- SnMgAg₂Te₄ [I4̄2m]: r2SCAN and r2SCAN+rVV10 ion-clamped dielectric constant 9.54, lattice contribution to the permittivity ε_latt 1.93, real part of the refractive index 3.09, birefringence 0.170, below-gap reflectance 0.261, electronic polarisability 46.7 Å³ per formula unit
- V₂CuO₆ [P1̄]: HSE06 ion-clamped dielectric constant 4.48, real part of the refractive index 2.12, birefringence 0.151, below-gap reflectance 0.129, electronic polarisability 14.2 Å³ per formula unit
- orthorhombic ZnSnN2 [Pna21]: HSE06 ion-clamped dielectric constant 6.25, real part of the refractive index 2.50, birefringence 0.053, below-gap reflectance 0.184, electronic polarisability 8.19 Å³ per formula unit
- CaSr₂Se₃ [P3̄m1]: r2SCAN and r2SCAN+rVV10 ion-clamped dielectric constant 4.86, lattice contribution to the permittivity ε_latt 5.54, real part of the refractive index 2.20, birefringence 0.002, below-gap reflectance 0.141, electronic polarisability 23.2 Å³ per formula unit
- RuAg₂CaF₈ [P2/m]: r2SCAN and HSE06 (remark: has imaginary modes) ion-clamped dielectric constant 2.81, real part of the refractive index 1.68, birefringence 0.173, below-gap reflectance 0.064, electronic polarisability 15.6 Å³ per formula unit, maximum polar-mode LO frequency ω_LO 660 1/cm
- Cu2HgSiSe2S2 [C2]: r2SCAN ion-clamped dielectric constant 9.63, lattice contribution to the permittivity ε_latt 4.93, real part of the refractive index 3.10, birefringence 0.148, below-gap reflectance 0.263, electronic polarisability 29.5 Å³ per formula unit
- Ba₂GeSe₂S₂ [P2₁/m]: HSE06 ion-clamped dielectric constant 4.90, real part of the refractive index 2.21, birefringence 0.061, below-gap reflectance 0.143, electronic polarisability 27.4 Å³ per formula unit
- Ca3BN3 [P4/mmm]: HSE06 ion-clamped dielectric constant 4.53, real part of the refractive index 2.13, birefringence 0.317, below-gap reflectance 0.130, electronic polarisability 13.2 Å³ per formula unit
- SrDy2Al2O7 [I4/mmm]: HSE06 ion-clamped dielectric constant 3.71, real part of the refractive index 1.93, birefringence 0.008, below-gap reflectance 0.100, electronic polarisability 15.0 Å³ per formula unit
- RhAl₃S₆ [R3̄]: HSE06 ion-clamped dielectric constant 8.37, real part of the refractive index 2.89, birefringence 0.357, below-gap reflectance 0.236, electronic polarisability 29.7 Å³ per formula unit
- Ta₄Sr₅O₁₅ [P3̄c1]: HSE06 ion-clamped dielectric constant 3.99, real part of the refractive index 2.00, birefringence 0.105, below-gap reflectance 0.111, electronic polarisability 38.1 Å³ per formula unit
- Pr₃Si₂O₇Cl₃ [P2₁]: HSE06 ion-clamped dielectric constant 3.44, real part of the refractive index 1.86, birefringence 0.035, below-gap reflectance 0.090, electronic polarisability 25.8 Å³ per formula unit
- cubic KClO₄ [F4̄3m]: r2SCAN (remark: has imaginary modes) ion-clamped dielectric constant 2.04, real part of the refractive index 1.43, birefringence 0.000, below-gap reflectance 0.031, electronic polarisability 6.39 Å³ per formula unit, maximum polar-mode LO frequency ω_LO 1167 1/cm; vs lab value: KClO4 (Pnma): refractive index 1.4717
- Ge₅Te₄S [Imm2]: r2SCAN and r2SCAN+rVV10 (remark: has imaginary modes) ion-clamped dielectric constant 38.5, real part of the refractive index 6.21, birefringence 1.539, below-gap reflectance 0.522, electronic polarisability 57.1 Å³ per formula unit, maximum polar-mode LO frequency ω_LO 229 1/cm
- WO₃ [P4̄2₁m]: HSE06 ion-clamped dielectric constant 4.75, real part of the refractive index 2.18, birefringence 0.158, below-gap reflectance 0.138, electronic polarisability 7.40 Å³ per formula unit; vs lab value: WO3 (P21/c): electronic permittivity 5 (300 K), refractive index 2.3, size of the birefringence 0.42 (single crystal, 298 K, maximum birefringence, modified Chaulnes method)
- CoSb₂O₃Br₂ [P1̄]: r2SCAN+U+rVV10 and HSE06 ion-clamped dielectric constant 4.46, lattice contribution to the permittivity ε_latt 6.60, real part of the refractive index 2.11, birefringence 0.246, below-gap reflectance 0.128, electronic polarisability 20.7 Å³ per formula unit
- Li5BiO5 [C2/m]: r2SCAN ion-clamped dielectric constant 3.56, lattice contribution to the permittivity ε_latt 13.9, real part of the refractive index 1.89, birefringence 0.091, below-gap reflectance 0.094, electronic polarisability 12.7 Å³ per formula unit
- Ca₃SiO₄Br₂ [P1̄]: HSE06 ion-clamped dielectric constant 3.05, real part of the refractive index 1.75, birefringence 0.027, below-gap reflectance 0.074, electronic polarisability 17.3 Å³ per formula unit
- C₁₂H₁₀MnN₂O₆ [C2/c]: r2SCAN+rVV10 and HSE06 ion-clamped dielectric constant 3.06, lattice contribution to the permittivity ε_latt 1.31, real part of the refractive index 1.75, birefringence 0.312, below-gap reflectance 0.074, electronic polarisability 27.3 Å³ per formula unit
- AlAuSe₂ [Ibam]: r2SCAN and r2SCAN+rVV10 ion-clamped dielectric constant 6.78, lattice contribution to the permittivity ε_latt 1.40, real part of the refractive index 2.60, birefringence 0.357, below-gap reflectance 0.198, electronic polarisability 15.1 Å³ per formula unit
- Hf₅K₄O₁₂ [P3̄m1]: HSE06 ion-clamped dielectric constant 3.49, real part of the refractive index 1.87, birefringence 0.013, below-gap reflectance 0.092, electronic polarisability 32.5 Å³ per formula unit
- ilmenite-type TlSbO₃: r2SCAN and r2SCAN+rVV10 ion-clamped dielectric constant 4.24, lattice contribution to the permittivity ε_latt 6.33, real part of the refractive index 2.06, birefringence 0.055, below-gap reflectance 0.120, electronic polarisability 10.7 Å³ per formula unit
- rock-salt PbTe: HSE06 ion-clamped dielectric constant 22.1, real part of the refractive index 4.70, birefringence 0.000, below-gap reflectance 0.422, electronic polarisability 14.3 Å³ per formula unit; vs lab value: electronic permittivity 32.8, refractive index 5.48 (at 18520 nm)
- ZnMg₁₅O₁₆ [P4/mmm]: r2SCAN ion-clamped dielectric constant 3.08, lattice contribution to the permittivity ε_latt 7.25, real part of the refractive index 1.76, birefringence 0.000, below-gap reflectance 0.075, electronic polarisability 29.2 Å³ per formula unit
- CdZn3Se4 [Amm2]: HSE06 ion-clamped dielectric constant 6.07, real part of the refractive index 2.46, birefringence 0.008, below-gap reflectance 0.179, electronic polarisability 28.6 Å³ per formula unit
- C2H3ClCuN [Pnma]: HSE06 ion-clamped dielectric constant 2.96, real part of the refractive index 1.72, birefringence 0.247, below-gap reflectance 0.070, electronic polarisability 9.08 Å³ per formula unit
- LaSrAsTe [R3m]: HSE06 ion-clamped dielectric constant 7.90, real part of the refractive index 2.81, birefringence 0.153, below-gap reflectance 0.226, electronic polarisability 22.0 Å³ per formula unit
- KLaTiO4 [P4/nmm]: r2SCAN ion-clamped dielectric constant 4.17, lattice contribution to the permittivity ε_latt 19.7, real part of the refractive index 2.04, birefringence 0.106, below-gap reflectance 0.117, electronic polarisability 12.2 Å³ per formula unit
- CuSb6O8(SO4)2 [P-1]: HSE06 ion-clamped dielectric constant 3.89, real part of the refractive index 1.97, birefringence 0.091, below-gap reflectance 0.107, electronic polarisability 42.5 Å³ per formula unit
- β-Cu2V2O7 [C2/c]: PBEsol+U ion-clamped dielectric constant 4.86, lattice contribution to the permittivity ε_latt 4.77, real part of the refractive index 2.20, birefringence 0.311, below-gap reflectance 0.141, electronic polarisability 19.9 Å³ per formula unit; vs lab value: refractive index 2.055 (β, at 589 nm)
- In₅As₃S₃ [Pmm2]: r2SCAN and r2SCAN+rVV10 ion-clamped dielectric constant 8.14, lattice contribution to the permittivity ε_latt 4.52, real part of the refractive index 2.85, birefringence 0.186, below-gap reflectance 0.231, electronic polarisability 51.7 Å³ per formula unit
- MgP₄ [P2₁/c]: r2SCAN ion-clamped dielectric constant 9.14, lattice contribution to the permittivity ε_latt 3.05, real part of the refractive index 3.02, birefringence 0.348, below-gap reflectance 0.253, electronic polarisability 17.2 Å³ per formula unit